First-principles data

1. aqueous oxidation of the Si-H bond of Si(SiH3)(CH3)(OH)-H (a cluster model of silicon with carbon) by HO2⁻, 3 more waters included explicitly, 1 mol dm⁻³ etchant, oxidation proceeds stepwise: LC-ωPBE-D3(BJ)/SMD//B3LYP-D4 (remark: this method missed its lab check) Gibbs energy barrier at 25 °C (largest rise from the reactants or any minimum reached first) 90.8 kJ/mol, log10 of the Eyring rate per bond in s⁻¹ (25 °C, 1 mol/L of etchant) -3.1
2. rupture of the Si–O bond of Si(OH)<sub>2</sub>F-OSi(OH)<sub>3</sub> (a molecular model of SiO<sub>2</sub>) by H<sub>2</sub>PO<sub>4</sub>⁻-assisted water attack in aqueous medium, 3 additional explicit water molecules, 1 M etchant, associative mechanism: ωB97M-V/C-PCM//B3LYP-D4 (remark: this method missed its lab check; in ωB97M-V/SMD it lies below a neighboring minimum, so is no barrier from that side) Gibbs energy of the second transition state relative to the separated reactants (2 H transfers, 25 °C) 18.0 kJ/mol, Gibbs energy of the fourth transition state relative to the separated reactants (Si-O breaks, 25 °C) 28.3 kJ/mol
3. glassy ZrO<sub>2</sub>, one H2 molecule, energetically preferred site in one glass model, centered 2.37 Å from the nearest atom of the unperturbed network, closest approach H–O at 2.31 Å: r2SCAN on r2SCAN+rVV10 geometries (remark: not checked against measurements; a learned potential made the glass; for the intact gas, which may also react with the glass) solution energy (from the free gas, negative if bound) 0.19 eV
4. CH<sub>3</sub>OH on Cl-precovered Ir(111) (7.8 Cl/nm²), A = 1.03 nm²: rev-vdW-DF2 (remark: the layer rearranges into a higher form than its reference, and a lower one may exist; the search may have missed a lower arrangement of the layer) shortest bond from adsorbate O to surface Ir 2.14 Å, longest C-H bond length within the adsorbate 1.10 Å, C-O bond length within the adsorbate 1.44 Å, O-H bond length within the adsorbate 1.00 Å
5. aqueous cleavage of the Si-N bond of Si(NH2)2(OH)-NHSiH3 (a cluster model of silicon nitride) by HO2⁻ (keeping its O-O bond), extra explicit waters: 3, etchant: 1 M, mechanism: associative, path: alternative to the lowest found: ωB97M-V/C-PCM//B3LYP-D4 (remark: this method missed its lab check; ωB97M-V's Si-N barriers are far below those from measured etch rates) Gibbs energy barrier at 25 °C (largest rise from the reactants or any minimum reached first) 54.7 kJ/mol
6. substitutional Mn on the Sc site at the Σ5 (310)[001] symmetric tilt grain boundary in L1₂-ordered Al<sub>3</sub>Sc, X_Sc substitutional at the GB, distance to GB plane 1.9 Å, one X atom per 1.06 nm²: DFT (r2SCAN) (remark: not checked against measurements) segregation energy from a substitutional site in bulk Al3Sc (negative if bound) -0.40 eV
7. dissociation step O<sub>2</sub>(a) → 2 O(a) over Ru(10-15) with an adlayer of 5.9 C<sub>2</sub>H<sub>5</sub> per nm², A = 1.35 nm²: harmonic transition-state theory on rev-vdW-DF2 (remark: this method missed its lab check on clean surfaces' barriers; the layer has a lower arrangement that the search missed; the layer rearranges into a higher form than its reference, and a lower one may exist; the search may have missed a lower arrangement of the layer; any barrier to entering the layer is left out) log10 of the reaction probability per collision from the gas (300 °C, if the layer doesn't block it) 0.0
8. a-InZnO (In:Zn = 1:5), Zn atom (bonded to 4 O at 1.91 to 2.13 Å), quenched sample no. 1, free of defects: HSE06 on r2SCAN geometries (remark: such values missed their lab check; a learned potential made the glass) quadrupole coupling C_Q of ⁶⁷Zn 28.3 MHz
9. c-Si, C–O defect pair (C<sub>i</sub>–O<sub>i</sub>), total magnetization (μB): 1 for q = +1, 0 for q = 0: HISS (remark: such barriers missed their lab check, and real ones can be far lower) classical capture barrier from the configuration-coordinate curves (electron capture at charge +1) 1.02 eV, Marcus capture barrier (electron capture at charge +1) 0.96 eV, classical capture barrier from the configuration-coordinate curves (hole capture at charge 0) 0.49 eV, Marcus capture barrier (hole capture at charge 0) 0.37 eV
10. product complex of the gas-phase protolysis Rh(cod)Cp + N2H4 → Rh(NH2NH)(cod) + CpH, singlet; cod: 1,5-cyclooctadiene: ωB97M-V//ωB97X-D3(BJ) (remark: not checked against measurements) enthalpy at 298 K relative to the separated reactants 90.6 kJ/mol
11. amorphous HfO<sub>2</sub> surface with 6.7 OH groups per nm² on which MoF<sub>6</sub> has dissociated into adsorbed MoF<sub>5</sub> and F (one O atom moves from the surface to Mo as the product relaxes), reaction MoOF5* + H2 → MoHF5(OH)*, lateral cell area 1.19 nm², under 10 Pa of gas: transition-state theory on r2SCAN+rVV10 (remark: not checked against measurements; one patch of a glass that a learned potential made; the precursor's own reaction is doubtful; the product can fall back, so it assumes a further step that takes 1 s; with estimated vibrations) log10 of the net rate per site in s⁻¹, ignoring competing reactions (150 °C) -22.1, log10 of the net rate per site in s⁻¹, ignoring competing reactions (250 °C) -19.8, log10 of the net rate per site in s⁻¹, ignoring competing reactions (350 °C) -18.3, log10 of the net rate per site in s⁻¹, ignoring competing reactions (450 °C) -17.1
12. entrance-channel complex of the gas-phase Nb(CH<sub>3</sub>)<sub>3</sub>Cl<sub>2</sub> + SiH<sub>2</sub>Cl<sub>2</sub> → Nb(CH<sub>3</sub>)<sub>2</sub>Cl<sub>3</sub> + SiH<sub>2</sub>ClCH<sub>3</sub> exchange reaction, multiplicity = 1: ωB97X-D3(BJ) Si-C distance (bond that the reaction forms) 4.15 Å, Si-C Mayer bond order (bond that the reaction forms) 0.00
13. the gas-phase dissociative electron attachment e⁻ + tBuNH2 → tBu⁻ + NH2, parent molecule: tert-butylamine: r2SCAN-D4//ωB97X-D3(BJ) (remark: not checked against measurements) thermochemical threshold energy at 0 K 3.42 eV
14. bare Mo(110), surface Mo atom (bonded to H and 10 Mo; level with the adsorbate-free surface's top heavy atom; one of 3 alike) beside reacted HBr (split into Br (on Mo) and H (on Mo)), coverage 0.89 per nm²: RPBE ΔSCF on r2SCAN+rVV10 geometries (remark: other products may be lower) core-level Mo 3d5/2 binding energy (from the Fermi level, calibrated to one measured line) 227.72 eV, core-level Mo 3d5/2 binding-energy shift (relative to the substrate's own line) -0.17 eV
15. O<sub>2</sub> adsorption on Si-terminated MnP-type RhSi(011), axes ordered b < a < c: rev-vdW-DF2 zero-point energy change on adsorption 0.03 eV, net Bader charge on the adsorbate -1.63 e, work function change on adsorption (one adsorbate per 1.58 nm²) 0.48 eV, highest harmonic wavenumber of the adsorbate 576 cm-1
16. aqueous [Si(H2SiO4)(OH)3]⁻, tetrahedral, singlet, ligand bound by 1 O, protonated at O ×2; ligand, in any protonation state: silicate: ωB97M-V/SMD//B3LYP-D4 with 12 explicit outer waters total intrinsic atomic orbital charge on the outer waters -0.09 e